DFT results

1. MnCdOS (space group Pmmn, #59), FM configuration: LDA magnetization M 0.85 Bohr magnetons per atom
2. tantalum tungsten vanadium telluride (Ta2WVTe8) (space group P3m1, #156): r2SCAN+rVV10 (remark: doubtful) magnetization M 0.08 Bohr magnetons per atom
3. intermetallic Nb3Co2Cu2 (space group I4/mmm, #139), P = 3 GPa: PBEsol (remark: doubtful: two programs disagree under PBEsol) magnetization M 0.18 Bohr magnetons per atom
4. intermetallic Ru3RhCo6 (space group P3m1, #156), uniaxially strained by +4.5% along [1-100]: PBEsol magnetization M 0.78 Bohr magnetons per atom
5. manganese titanium vanadium oxide (MnTiVO4) (space group Cm, #8): HSE06 magnetization M 0.41 Bohr magnetons per atom
6. yttrium iron boride (YFeB) (space group P4/nmm, #129), (001) in-plane biaxial strain of +2%: LDA (remark: doubtful) magnetization M 0.00 Bohr magnetons per atom
7. iron nitride (Fe4N3) (space group I4/mmm, #139), ferromagnetic order: HSE06 magnetization M 1.89 Bohr magnetons per atom
8. chromium aluminum nitride (Cr3AlN2) (space group P63/mmc, #194), same cell size and shape as Ti3AlN2: LDA magnetization M 0.85 Bohr magnetons per atom
9. LiLu2OsO6 (space group P21/c): BEEF-vdW magnetization M 0.30 Bohr magnetons per atom
10. Sr2Mn4Si3Ge (space group Amm2), at 8 GPa: HSEsol magnetization M 1.30 Bohr magnetons per atom
11. copper cobalt titanium selenide (Cu2CoTiSe4) (space group I-42m, #121): vdW-DF-cx magnetization M 0.38 Bohr magnetons per atom
12. intermetallic BaEuIrZn6 (space group P3m1, #156): HSE06 magnetization M 0.81 Bohr magnetons per atom